First-principles data

When an O atom (bonded to 2 In and 1 Zn; 3.25 Å from the defect) at interstitial H (charge -1; as H on metal; nearest metals In at 1.8 Å, In at 1.9 Å, Zn at 2.6 Å, Ga at 2.8 Å and In at 3.4 Å) in low-density amorphous structure of InGaZnO$_4$ at 5.24 grams per cubic centimetre is calculated with r²SCAN (remark: not checked against measurements; a learned potential made the glass; usually not the lowest form at this charge; includes a lasting rearrangement of the glass; without the cell's charged background, about 0.2 eV higher per unit of positive charge; with the core hole its sign may differ), the initial-state O 1s core-level binding energy shift relative to the O average in the defect-free film is -0.44 eV and the change in the atom's initial-state O 1s binding energy on introducing the defect is -0.12 eV.